Simulation summary

Sr$_2$Sc$_2$(B$_2$O$_5$)(BO$_3$)$_2$ (space group P-1), interstitial H atom | hybrid DFT (HSE06) | (+1/-1) transition level above the valence band: 3.81 eV | (+1/-1) transition level below the conduction band: 2.66 eV
orthorhombic ordered Ba0.5Ca0.5O(001) surface (space group #62), top layer O, then Ca, from the bulk band edges | hybrid DFT (HSE06) | E$_{vac}$ − E$_{CBM}$: 1.6 eV
zincblende InP (space group F-43m), O-on-P substitution paired with a Sn-on-In substitution | DFT (r2SCAN) | association energy for O$_\text{P}$ (q = +1) + Sn$_\text{In}$ (q = +1) → (O$_\text{P}$–Sn$_\text{In}$) (q = +2) (energy released on pairing): -0.54 eV
La$_3$Ni$_4$Al$_2$ intermetallic (space group C2/m), (001) facet, terminated by La over Ni | DFT (r2SCAN) | surface energy σ: 0.9 J/m^2
CoAl$_{1-x}$Zr$_x$ (x = 0.5) (space group Pm-3m), random substitutional alloy | DFT (r2SCAN) | mean absolute spin magnetic moment within Co atomic spheres: 0.95 μB | mean absolute spin magnetic moment within Zr atomic spheres: 0.21 μB
MgRu$_2$O$_8$ (magnesium ruthenium oxide) (space group P1) | r2SCAN+rVV10 | energy above the convex hull: 245 meV atom⁻¹ | cohesion energy: 4.51 eV per atom | density ρ: 3.29 g cm⁻³
ZnInGaO$_4$ (zinc indium gallium oxide) (space group R3m), Fe-on-Ga substitution | r2SCAN with HSE06 band edges | no-phonon line energy for electron trapping by the defect in charge state +1: 1.64 eV | Franck–Condon relaxation energy on electron trapping by the +1 charge state: 0.89 eV | average phonon energy ⟨ħω⟩ for electron trapping at a defect of charge +1: 79 meV | lower bound to the Huang-Rhys S factor for electron capture at a centre in charge state +1: 11.2 | classical activation energy for non-radiative electron capture by a centre of charge +1: 0.16 eV | luminescence band maximum for radiative capture of an electron by the defect with charge +1: 0.76 eV
Ba$_2$NiZn intermetallic (space group R3m) | r2SCAN+rVV10 | single-layer strain on separation from the parent crystal: 0.3 % | layer-to-layer distance in the crystal: 8.40 Å | shortest interlayer contact distance d$_{min}$: 4.85 Å
Cs$_3$Cr$_2$Cl$_9$ (cesium chromium chloride) (space group P6$_3$/mmc), (10-11) facet, terminated by Cl over Cs, from the bulk band edges | r2SCAN+U+rVV10 | E$_{vac}$ − E$_{CBM}$: 3.7 eV
(010)-oriented InSb(P$_2$O$_7$)$_2$ surface (space group Pna2$_1$), terminated by O over O and PO | DFT (r2SCAN) | perpendicular relaxation of the outermost oxygen atoms away from the slab's central plane: 0.12 Å
cubic antiperovskite Sr$_3$BiN, O-on-Bi substitution | r2SCAN+rVV10 with HSE06 band edges | ZPL (h⁺ capture at q = 0): 0.49 eV | lattice relaxation energy for hole capture by the 0 charge state: 0.39 eV | mean phonon energy E$_{ph}$ for capture of a hole by the 0 charge state: 27 meV | Huang–Rhys factor S (lower bound, hole capture, q = 0): 14.1 | classical NMP hole-capture barrier (initial charge state 0): 0.01 eV
B6O (space group R-3m), C on O's site | r2SCAN with HSE06 band edges (remark: further charges may be stable) | ZPL (h⁺ capture at q = -1): 2.12 eV | lattice relaxation energy for hole capture by the -1 charge state: 0.16 eV | mean phonon energy E$_{ph}$ for capture of a hole by the -1 charge state: 90 meV | Huang–Rhys factor S (lower bound, hole capture, q = -1): 1.8 | classical NMP hole-capture barrier (initial charge state -1): 6.07 eV | luminescence peak if a centre of charge -1 captures a hole radiatively: 1.96 eV
zincblende CdTe (space group F-43m), Ag-on-Cd substitution paired with an As-on-Te substitution | DFT (r2SCAN) | (-1/-2) double acceptor level above the valence band: 0.77 eV
AgHg$_2$GaS$_4$ (silver mercury gallium sulfide) (space group I-42m), N-on-S substitution | r2SCAN with HSE06 band edges | no-phonon line energy for electron trapping by the defect in charge state 0: 0.69 eV | Franck–Condon relaxation energy on electron trapping by the 0 charge state: 0.19 eV | luminescence band maximum for radiative capture of an electron by the defect with charge 0: 0.50 eV | luminescence band width at 300 K for capture of an electron by the defect with charge 0: 0.23 eV
beta-Al$_2$TiO$_5$ (space group Cmcm), Mg-on-Al substitution | r2SCAN with HSE06 band edges | no-phonon line energy for electron trapping by the defect in charge state 0: 3.57 eV | Franck–Condon relaxation energy on electron trapping by the 0 charge state: 1.51 eV | average phonon energy ⟨ħω⟩ for electron trapping at a defect of charge 0: 71 meV | lower bound to the Huang-Rhys S factor for electron capture at a centre in charge state 0: 21.4 | classical activation energy for non-radiative electron capture by a centre of charge 0: 0.70 eV | luminescence band maximum for radiative capture of an electron by the defect with charge 0: 2.06 eV
YMg$_{1-x}$Zn$_x$ (x = 0.767) (space group Pm-3m), random substitutional alloy | DFT (r2SCAN) | heat of mixing: 11.0 meV atom⁻¹ | interaction parameter Ω: 0.123 eV per shared site | density ρ: 5.07 g cm⁻³ | departure of the cell volume from Vegard's law (positive if larger): -0.5 %
Gd3Y13O24 (space group C2), (21-1) surface, ending in 3 O over 3 O, 3 O, 3 O and Gd2Y4, from the bulk band edges | DFT (r2SCAN) | E$_{vac}$ − E$_{CBM}$: 1.6 eV
ottemannite Sn$_2$S$_3$ (space group Pnma), N-on-S substitution, direct coordinates 0.02 0.25 0.39, Wyckoff symbol 4c | r2SCAN+rVV10 with HSE06 band edges | number of unpaired electrons (q = +1): 0.00 | number of unpaired electrons (q = 0): 1 | number of unpaired electrons (q = -1): 0.00
2H-WS$_2$ (space group P6$_3$/mmc), Nb-on-W substitution paired with a W vacancy | hybrid DFT (HSE06) (remark: Nb_W–v_W(-3) may not be converged) | association energy for Nb$_\text{W}$ (q = -1) + V$_\text{W}$ (q = -2) → (Nb$_\text{W}$–V$_\text{W}$) (q = -3) (energy released on pairing): -0.68 eV
BaTa2O6 (space group P-31m), Fe on Ta's site | r2SCAN with HSE06 band edges | number of unpaired electrons (q = +1): 4 | number of unpaired electrons (q = 0): 3 | number of unpaired electrons (q = -2): 5 | number of unpaired electrons (q = -3): 4
(110)-oriented chalcopyrite MgSiAs$_2$ surface, terminated by As over MgSi, from the bulk band edges | hybrid DFT (HSE06) | E$_{vac}$ − E$_{VBM}$: 5.5 eV
TmAgSe$_2$ (thulium silver selenide) (space group P2$_1$2$_1$2$_1$), Ag on the Tm site, optimal growth conditions for forming the defect | r2SCAN with HSE06 band edges (remark: further charges may be stable) | defect formation energy at mid-gap: -0.29 eV
ZrNb$_3$Sn$_2$C$_2$ (zirconium niobium tin carbide) (space group P3m1), (10-10) facet, terminated by Sn (out of ZrNbSn) over 2 Nb (out of Nb$_2$Sn) and 2 C and, on the other side, terminated by Sn (out of Nb$_2$Sn) over ZrNb (out of ZrNbSn) and 2 C | DFT (r2SCAN) | average surface formation energy: 1.63 J/m^2 | azimuthally averaged mean surface stress (tensile > 0): 2.3 N/m
(001)-oriented post-perovskite CaPtO$_3$ surface, terminated by CaO over O and, on the other side, terminated by O over Pt | DFT (r2SCAN) | average surface formation energy: 1.74 J/m^2 | occupied surface-state energy relative to the VBM: 0.78 eV | energy of the lowest unoccupied surface state below the CBM: 0.36 eV | azimuthally averaged mean surface stress (tensile > 0): -0.7 N/m